{"compound": "amorphous In-Ga-Zn oxide (In:Ga:Zn = 1:2:1)", "system": "O atom (bonded to 1 In and 2 Ga; 2.70 Å from the defect) at an O vacancy holding two H (charge 0; as two H on metals; the missing O was bonded to 2 Ga and 1 Zn; nearest metals Zn at 1.7 Å, Ga at 1.9 Å, Ga at 2.1 Å, Ga at 3.1 Å and Zn at 3.3 Å)", "method": "HSE06 on r2SCAN geometries", "remark": "such values missed their lab check; a learned potential made the glass", "electric quadrupole coupling constant C_Q of the O-17 nucleus [MHz]": 5.81}
{"compound": "amorphous phase of In-Ga-Zn-O with 4:1:1 cation stoichiometry", "system": "O atom (bonded to 2 Ga and 1 Zn; 4.00 Å from the defect) at an O vacancy (charge +2; the missing O was bonded to 2 In, 1 Ga and 1 Zn; nearest metals Zn at 2.2 Å, Ga at 2.3 Å, In at 2.5 Å, In at 2.5 Å and Ga at 3.2 Å)", "method": "HSE06 on r2SCAN geometries", "remark": "such values missed their lab check; a learned potential made the glass; includes a lasting rearrangement of the glass", "electric quadrupole coupling constant C_Q of the O-17 nucleus [MHz]": 5.22}
{"compound": "amorphous gallium-zinc oxide (5:1 Ga:Zn)", "system": "O atom (bonded to 3 Ga at 1.83 to 2.08 Å), quenched structure 7, no defects", "method": "HSE06 on r2SCAN geometries", "remark": "such values missed their lab check; a learned potential made the glass", "electric quadrupole coupling constant C_Q of the O-17 nucleus [MHz]": 5.84}
{"compound": "amorphous indium-zinc oxide (2:1 In:Zn)", "system": "O atom (bonded to 4 In; 2.94 Å from the defect) at an O vacancy (charge 0; the missing O was bonded to 4 In; nearest metals In at 2.0 Å, In at 2.0 Å, In at 2.5 Å, In at 2.6 Å and In at 3.3 Å)", "method": "r2SCAN meta-GGA", "remark": "such values missed their lab check; a learned potential made the glass; it may ionize in a larger cell; includes a lasting rearrangement of the glass", "electric quadrupole coupling constant C_Q of the O-17 nucleus [MHz]": 2.24, "quadrupole asymmetry parameter η": 0.58}
{"compound": "amorphous In-Ga-Zn oxide (In:Ga:Zn = 1:4:1)", "system": "O atom (bonded to 2 Ga and 1 Zn; 3.33 Å from the defect) at an O vacancy (charge +2; the missing O was bonded to 3 Ga; nearest metals Ga at 2.3 Å, Ga at 2.3 Å, Ga at 2.9 Å, Zn at 3.0 Å and Ga at 3.0 Å)", "method": "r2SCAN meta-GGA", "remark": "such values missed their lab check; a learned potential made the glass; includes a lasting rearrangement of the glass", "electric quadrupole coupling constant C_Q of the O-17 nucleus [MHz]": 6.69, "quadrupole asymmetry parameter η": 0.38}
{"compound": "amorphous InGaZnO4 (cooled at 3 K/ps)", "system": "O atom (bonded to 3 In and 1 Zn; 3.88 Å from the defect) at an O vacancy (charge +2; the missing O was bonded to 1 Ga and 2 Zn; nearest metals Zn at 2.2 Å, Ga at 2.7 Å, Zn at 2.8 Å, Zn at 3.0 Å and Ga at 3.5 Å)", "method": "HSE06 on r2SCAN geometries", "remark": "such values missed their lab check; a learned potential made the glass; includes a lasting rearrangement of the glass; the sign means little, as η is near 1", "electric quadrupole coupling constant C_Q of the O-17 nucleus [MHz]": 1.77}
{"compound": "amorphous gallium-zinc oxide (1:1 Ga:Zn)", "system": "O atom (bonded to 3 Ga; 2.60 Å from the defect) at an O vacancy (charge +2; the missing O was bonded to 2 Ga and 1 Zn; nearest metals Zn at 2.1 Å, Ga at 2.1 Å, Ga at 2.5 Å, Ga at 3.1 Å and Ga at 3.7 Å)", "method": "r2SCAN meta-GGA", "remark": "such values missed their lab check; a learned potential made the glass; includes a lasting rearrangement of the glass", "electric quadrupole coupling constant C_Q of the O-17 nucleus [MHz]": 5.51, "quadrupole asymmetry parameter η": 0.31}
{"compound": "amorphous indium-gallium oxide (3:1 In:Ga)", "system": "O atom (bonded to 3 In; 3.06 Å from the defect) at an O vacancy holding one H (charge +1; as H on metal; the missing O was bonded to 3 In and 1 Ga; nearest metals In at 2.1 Å, Ga at 2.2 Å, In at 2.2 Å, In at 2.5 Å and In at 3.4 Å)", "method": "HSE06 on r2SCAN geometries", "remark": "such values missed their lab check; a learned potential made the glass", "electric quadrupole coupling constant C_Q of the O-17 nucleus [MHz]": 5.02}
{"compound": "amorphous phase of In-Ga-Zn-O with 2:1:3 cation stoichiometry", "system": "O atom (bonded to 3 In and 1 Zn; 3.06 Å from the defect) at an O vacancy holding one H (charge -1; as H on metal; the missing O was bonded to 2 In and 2 Zn; nearest metals In at 2.2 Å, In at 2.3 Å, Zn at 2.4 Å, Ga at 2.9 Å and Zn at 3.0 Å)", "method": "r2SCAN meta-GGA", "remark": "such values missed their lab check; a learned potential made the glass; it may ionize in a larger cell; metals trap two of the electrons, and in HSE06 such forms are almost never as stable as charge +1", "electric quadrupole coupling constant C_Q of the O-17 nucleus [MHz]": 2.35, "quadrupole asymmetry parameter η": 0.42}
{"compound": "amorphous phase of In-Ga-Zn-O with 1:3:6 cation stoichiometry", "system": "O atom (bonded to 1 In, 1 Ga and 1 Zn; 2.14 Å from the defect) at interstitial H (charge -1; as a hydroxyl; nearest metals Zn at 2.5 Å, Ga at 2.5 Å, Zn at 2.5 Å, Ga at 2.7 Å and Zn at 3.0 Å)", "method": "HSE06 on r2SCAN geometries", "remark": "such values missed their lab check; a learned potential made the glass; metals trap two of the electrons, and in HSE06 such forms are almost never as stable as charge +1; includes a lasting rearrangement of the glass", "electric quadrupole coupling constant C_Q of the O-17 nucleus [MHz]": 4.71}
{"compound": "amorphous In-Zn oxide (In:Zn = 5:1)", "system": "O atom (bonded to 3 In and 1 Zn at 1.97 to 2.30 Å), defect-free, quenched sample 5", "method": "HSE06 on r2SCAN geometries", "remark": "such values missed their lab check; a learned potential made the glass", "electric quadrupole coupling constant C_Q of the O-17 nucleus [MHz]": -2.18}
{"compound": "amorphous Ga-Zn oxide (Ga:Zn = 1:2)", "system": "O atom (bonded to 3 Ga; 3.80 Å from the defect) at an O vacancy holding one H (charge +1; as H on metal; the missing O was bonded to 2 Ga and 1 Zn; nearest metals Ga at 2.1 Å, Zn at 2.3 Å, Ga at 2.4 Å, Ga at 3.0 Å and Zn at 3.2 Å)", "method": "LAK on r2SCAN geometries", "remark": "such values missed their lab check; a learned potential made the glass; includes a lasting rearrangement of the glass", "electric quadrupole coupling constant C_Q of the O-17 nucleus [MHz]": 4.10}